Simulation summary

- Ga2O3 with an amorphous structure, O atom (bonded to 3 Ga at 1.79 to 1.90 Å), defect-free, quenched sample 1: HSE06 on r²SCAN geometries (remark: such values missed their lab check; a learned potential made the glass) NQCC C_Q for ¹⁷O 5.54 MHz
- amorphous In-Ga oxide (In:Ga = 1:5), O atom (bonded to 1 In and 2 Ga; 3.10 Å from the defect) at an O vacancy (charge 0; the missing O was bonded to 4 Ga; nearest metals Ga at 1.3 Å, Ga at 1.6 Å, Ga at 2.3 Å, Ga at 2.3 Å and Ga at 3.4 Å): r²SCAN (remark: not checked against measurements; a learned potential made the glass; with the core hole its sign may differ) O 1s XPS binding energy shift (initial-state approximation) referenced to the mean of all O sites in the defect-free film 0.29 eV, O 1s BE shift (initial state only, same atom, defective minus pristine) 0.18 eV
- the gas-phase dissociative ionization e⁻ + MoCl3(NCMe)2 → MoCl2(NCMe)2 + Cl⁺ + 2 e⁻, NCMe: acetonitrile: PBE0-D3(BJ)//ωB97X-D3(BJ) (remark: not checked against measurements) Eth (thermochemical, 0 K) 16.37 eV
- the reaction MoH2Cp2(g) + 10 HCOOH(g) → Mo(s) + 20 CO(g) + 16 H2(g): r²SCAN+rVV10//rev-vdW-DF2 (remark: this method missed its lab check, putting depositions too far uphill) ΔE_rxn (electronic) 25.70 eV, Gibbs free energy change at 200 °C for gaseous reactants and products each at 1 bar 5.05 eV, Gibbs free energy change at 300 °C for gaseous reactants and products each at 1 bar 1.58 eV, Gibbs free energy change at 400 °C for gaseous reactants and products each at 1 bar -1.92 eV
- nickel monoaluminide (Pm-3m, no. 221), one P atom captured by the Ni monovacancy, P next to 8 Al and 6 Ni, including the vacancy's formation, P taken from P2 gas, removed Ni referred to the pure element: RPBE on rescaled r²SCAN geometries (remark: not checked against measurements) heat of solution without zero-point correction 1.38 eV, solution energy including r2SCAN zero-point energy 1.40 eV
- Cl in place of Al at the RuAl(110) / 3C-SiC(111) (Si-terminated) coincidence interface, substituting on the most open Al site, one solute atom per 1.64 nm², matched at 13:20 surface cells, rotated by 16.1°, SiC strained by 0.8% and -1.3%: r²SCAN (remark: not checked against measurements; an idealized interface, with no sites tried inside the SiC; the host has moments that may be an artifact) solute segregation energy, referenced to a substitutional site in bulk RuAl (negative values favour segregation) -1.32 eV
- hydroxylated α-quartz SiO2(0001) (9.7 geminal OH/nm²), surface O atom (bonded to H and Si, and to Ga of the adsorbate; donating an H bond to O; 0.2 Å below the adsorbate-free surface's top heavy atom) beside intact adsorbed GaMe3, coverage 0.70 per nm²: HSE06 ΔSCF on r²SCAN+rVV10 geometries (remark: its lab check passed, but had no case like this) binding energy Eb of the oxygen 1s level with respect to the vacuum level of the surface without adsorbates (calibrated to one measured line) 538.31 eV, ΔEB(O 1s) relative to the substrate line 0.33 eV
- perovskite-type BaTiO3, (001) film at -3% biaxial strain, space group P4mm, pseudocubic axes a ≤ b: GGA-PBEsol (remark: the same calculation in r2SCAN+rVV10 missed its lab check; the cell is polar, so this may be a frozen ferroelectric's response; r2SCAN+rVV10 missed a lab check of how strain shifts anatase's soft mode) soft-mode wavenumber along a 165 cm^-1, soft-mode frequency ωs in the b direction 165 cm^-1, soft-mode frequency along the c axis 163 cm^-1, ratio of the soft-mode dielectric strength to the ionic permittivity along a 0.95, soft-mode fraction of the ionic dielectric constant along b 0.95, relative weight of the soft mode in the phonon part of the permittivity (E ∥ c) 0.51
- coincidence interface of RhAl(110) with O-terminated α-quartz SiO2(0001), matched at 10:6 surface cells, rotated by 0°, SiO2 strained by 0.9% and -1.1%: r²SCAN+rVV10 (remark: not checked against measurements; an idealized interface; a lower structure may exist; the partner has distorted; the bare oxygen-rich face may have a lower form) work of cleaving inside the RhAl, leaving its interfacial layer attached 4.46 J m⁻²
- NH3* on bixbyite In2O3(111) fluorinated with 3.4 bridging F per nm², coverage 0.56 per nm², intact: r²SCAN+rVV10 energy cost of deforming the surface to its adsorbed geometry 0.19 eV, adsorbate deformation energy 0.02 eV, interaction energy between the deformed adsorbate and the deformed surface -1.55 eV, ΔEc,nl on adsorption (nonlocal dispersion term) -0.14 eV, zero-point energy change upon adsorption (ΔZPE) 0.12 eV, highest adsorbate harmonic frequency 3586 cm^-1
- Rh (Fm-3m), Cr on Rh's site: RPBE (remark: it's magnetic in only some functionals) local magnetic moment of the Cr defect atom, positive when parallel to the cell's total moment 1.95 Bohr magnetons
- reaction Cu(hfac)(cod)* + H* → Cu(cod)* + Hhfac* on Cu(111), Hhfac: hexafluoroacetylacetone (enol), cod: 1,5-cyclooctadiene, hfac: hexafluoroacetylacetonate: harmonic transition-state theory on r²SCAN+rVV10//rev-vdW-DF2 (remark: the same calculation in rev-vdW-DF2 missed its lab check on barriers; a lower minimum than the products' lies just after the saddle; DFT didn't follow the whole path) log10 of the reverse rate coefficient in s⁻¹ per surface site at 300 °C, for unit coverages of the reacting species 10.3